KLaCuTe₄ (P4/nmm, tetragonal); r²SCAN+rVV10; bulk modulus: 37 GPa
Mg₂Zr₃TiC₂ (R3m, rhombohedral); DFT-r2SCAN; volume per atom: 18 Å³/atom
perovskite SrIrO₃ (100) surface; DFT-r2SCAN; specific surface energy: 1.1 J/m2
BaCu₃O₄ (001) surface (Cmmm, orthorhombic), slab: large; RPBE (remark: relaxed again to a volume 9% larger than its try's); OH adsorption energy (RPBE): -0.06 eV; OOH adsorption energy (RPBE): 3.20 eV; difference in adsorption energies ΔΔE_ads(OH − OOH) at the RPBE level: -3.259 eV